First-principles data

| compound | symmetry | system | method | result |
|---|---|---|---|---|
| AlB2-type vanadium diboride | - | uniaxial strain ∥ [11-20]: -0.75% | PET-OMAD-S (machine-learned potential) | energy relative to the unstrained cell 0.783 meV/atom; uniaxial stress, positive in tension -4.500 GPa |
| cubic Sc<sub>4</sub>As<sub>3</sub>P | Pm-3m, #221 | - | PET-OMAD-S (machine-learned potential) | formation energy -1.45 eV per atom |